{"compound": "the gas-phase dissociation ZrF4(CO) → ZrF4 + CO", "method": "ωB97M-V//ωB97X-D3(BJ)", "remark": "not checked against measurements", "bond dissociation energy at 0 K [eV]": 0.27}
{"compound": "gas-phase dissociation GeCp(OH) → GeCp + OH", "method": "r2SCAN-D4//ωB97X-D3(BJ)", "remark": "not checked against measurements", "bond dissociation energy at 0 K [eV]": 4.25}
{"compound": "the gas-phase dissociation Sc(MeCp)3 → Sc(MeCp)2 + MeCp", "method": "PBE0-D3(BJ)//ωB97X-D3(BJ)", "remark": "not checked against measurements", "bond dissociation energy at 0 K [eV]": 2.89}
{"compound": "gas-phase dissociation HfCp2 → HfCp + Cp", "method": "B2GP-PLYP-D3(BJ)//ωB97X-D3(BJ)", "remark": "not checked against measurements; a ground state's spin is unsure; spin-contaminated", "bond dissociation energy at 0 K [eV]": 4.77}
{"compound": "the gas-phase dissociation MoCl2(OMe) → MoCl(OMe) + Cl", "method": "ωB97M-V//ωB97X-D3(BJ)", "remark": "not checked against measurements", "bond dissociation energy at 0 K [eV]": 4.22}
{"compound": "gas-phase dissociation MoCl2(NCMe) → MoCl(NCMe) + Cl", "system": "NCMe: acetonitrile", "method": "PBE0-D3(BJ)//ωB97X-D3(BJ)", "remark": "not checked against measurements; a ground state's spin is unsure", "bond dissociation energy at 0 K [eV]": 4.21}
{"compound": "I atom loss from gaseous GeF3I to form GeF3", "method": "ωB97M-V//ωB97X-D3(BJ)", "remark": "not checked against measurements", "bond dissociation energy at 0 K [eV]": 2.62}
{"compound": "gas-phase dissociation ZnMe(OSiH3) → Zn(OSiH3) + CH3", "method": "r2SCAN-D4//ωB97X-D3(BJ)", "remark": "not checked against measurements", "bond dissociation energy at 0 K [eV]": 3.08}
{"compound": "H atom loss from gaseous BH(AsH3) to form B(AsH3)", "method": "B2GP-PLYP-D3(BJ)//ωB97X-D3(BJ)", "remark": "not checked against measurements; a ground state's spin is unsure; a species has a lower, rearranged form; the neutral has a lower form", "bond dissociation energy at 0 K [eV]": 3.58}
{"compound": "the gas-phase dissociation GaH2I → GaH2 + I", "method": "CCSD(T)//ωB97X-D3(BJ)", "remark": "not checked against measurements", "bond dissociation energy at 0 K [eV]": 3.25}
{"compound": "the gas-phase dissociation In(vinyl)3 → In(vinyl)2 + C2H3", "method": "PBE0-D3(BJ)//ωB97X-D3(BJ)", "remark": "not checked against measurements", "bond dissociation energy at 0 K [eV]": 2.97}
{"compound": "Br atom loss from gaseous IrCl3Br to form IrCl3", "method": "CCSD(T)//ωB97X-D3(BJ)", "remark": "not checked against measurements; a ground state's spin is unsure", "bond dissociation energy at 0 K [eV]": 1.67}